Formula	Space group	Case	Theory	Remark	Result
Co50Ta50 in the amorphous state	-	melt-quenched, begun with parallel moments, atoms at rest	r²SCAN + Kubo-Greenwood on PBEsol geometries	the same calculation in PBEsol missed its lab check on glasses; some moments ended antiparallel, which may not be the lowest order; this functional tends to overestimate metals' moments; a learned potential made the glass	ρ_0↑ with ↑ parallel to the starting moments 310 μΩ-cm; residual resistivity of the spin channel antiparallel to the starting moments 340 μΩ-cm
CoSi2	Fm-3m	cobalt atoms randomly occupying silicon lattice sites, 5.8 per 100 lattice sites, or 9% of the Si sites, begun with parallel moments, atoms at rest, averaged over directions	r²SCAN + Kubo-Greenwood on PBEsol geometries	this functional tends to overestimate metals' moments	spin-resolved residual resistivity for spin aligned with the starting magnetization 150 μΩ-cm; spin-down residual resistivity (spin antiparallel to the initial moments) 300 μΩ-cm
Ru	P63/mmc	randomly placed Mn atoms on Ru sites, 12.0 per 100 lattice sites, begun with parallel moments, atoms at rest, averaged over directions	PBEsol + Kubo-Greenwood	functionals differ widely on it; some moments ended antiparallel, which may not be the lowest order	spin-resolved residual resistivity for spin aligned with the starting magnetization 6.2 μΩ-cm; spin-down residual resistivity (spin antiparallel to the initial moments) 7.3 μΩ-cm
TiSi	Pnma	random vacancies on the Si sublattice, 6.2 per 100 lattice sites, or 12% of the Si sites, begun with parallel moments, atoms at rest, averaged over directions	LDA + Kubo-Greenwood on PBEsol geometries	may be somewhat high, as the method gives the perfect crystal a resistivity too; the host has few or slow carriers, so it may be off severalfold; relaxed without spin	spin-resolved residual resistivity for spin aligned with the starting magnetization 310 μΩ-cm; spin-down residual resistivity (spin antiparallel to the initial moments) 310 μΩ-cm
Ni72Al18O10 in the amorphous state	-	melt-quenched, begun with parallel moments, atoms at rest	PBEsol + Kubo-Greenwood	this method missed its lab check on glasses; its elements have begun to separate, so it may depend on the cell's size; a learned potential made the glass	ρ_0↑ with ↑ parallel to the starting moments 210 μΩ-cm; residual resistivity of the spin channel antiparallel to the starting moments 220 μΩ-cm
Ni45Al30N25 in the amorphous state	-	melt-quenched, begun with parallel moments, atoms at rest	r²SCAN + Kubo-Greenwood on PBEsol geometries	the same calculation in PBEsol missed its lab check on glasses; the true value may be far higher, owing to localization; its elements have begun to separate, so it may depend on the cell's size; this functional tends to overestimate metals' moments; a learned potential made the glass	ρ_0↑ with ↑ parallel to the starting moments 660 μΩ-cm; residual resistivity of the spin channel antiparallel to the starting moments 640 μΩ-cm
Cu	Fm-3m	molybdenum atoms randomly occupying copper lattice sites, 5.8 per 100 lattice sites, begun with parallel moments, atoms at rest, averaged over directions	LDA + Kubo-Greenwood on PBEsol geometries	relaxed without spin	spin-resolved residual resistivity for spin aligned with the starting magnetization 180 μΩ-cm; spin-down residual resistivity (spin antiparallel to the initial moments) 180 μΩ-cm